Calculated properties

## GaNbTe$_2$Se$_2$, two-dimensional (2D) nanosheet
PBEsol+SOC results
density of states within about 0.2 eV of the Fermi energy: 0.503 states/eV per atom

## GaN, sheet
GFN1-xTB (tight binding) results
lowest optical-branch frequency at the BZ center (negative for an imaginary mode): 141.7 1/cm

## NiAs-type titanium(II) sulfide, +0.75% (0001) biaxial strain
PW91 results
computed E$_{gap}$: 0.0 eV

## RuCuAl$_4$ (space group P4/mmm)
PBEsol results
mean atomic volume: 16 Å³/atom